Simulation summary

DFT-r2SCAN run on BaAg3Au2 (space group P6/mmm) finished: visible transmittance T_vis at a film thickness of 10 nm = 45 %, hyperbolic spectral bandwidth Δ(ħω) = 0.00 eV, average interband ε₂ between 800 and 2500 nm = 19
DFT-r2SCAN run on Ti6CN5 (space group C2/m) finished: visible transmittance T_vis at a film thickness of 10 nm = 72 %, hyperbolic spectral bandwidth Δ(ħω) = 0.00 eV, average interband ε₂ between 800 and 2500 nm = 30
DFT-r2SCAN run on SrHf3N4 (space group P6_3/mmc) finished: visible transmittance T_vis at a film thickness of 10 nm = 82 %, hyperbolic spectral bandwidth Δ(ħω) = 0.15 eV, average interband ε₂ between 800 and 2500 nm = 14
DFT-r2SCAN run on Sc3HfZr4N8 (space group R-3m) finished: visible transmittance T_vis at a film thickness of 10 nm = 84 %, hyperbolic spectral bandwidth Δ(ħω) = 0.00 eV, average interband ε₂ between 800 and 2500 nm = 8.2
DFT-r2SCAN run on CaPd2Ag (space group P4/mmm) finished: visible transmittance T_vis at a film thickness of 10 nm = 34 %, hyperbolic spectral bandwidth Δ(ħω) = 0.00 eV, average interband ε₂ between 800 and 2500 nm = 8.8
DFT-r2SCAN run on Y4AuO7 (space group C2/m) finished: visible transmittance T_vis at a film thickness of 10 nm = 96 %, hyperbolic spectral bandwidth Δ(ħω) = 1.35 eV, average interband ε₂ between 800 and 2500 nm = 0.00
DFT-r2SCAN run on Tl2Ag2F7 (space group Cmmm) finished: visible transmittance T_vis at a film thickness of 10 nm = 83 %, hyperbolic spectral bandwidth Δ(ħω) = 0.79 eV, average interband ε₂ between 800 and 2500 nm = 0.34
DFT-r2SCAN run on MgSc5S6 (space group C2/m) finished: visible transmittance T_vis at a film thickness of 10 nm = 81 %, hyperbolic spectral bandwidth Δ(ħω) = 0.00 eV, average interband ε₂ between 800 and 2500 nm = 28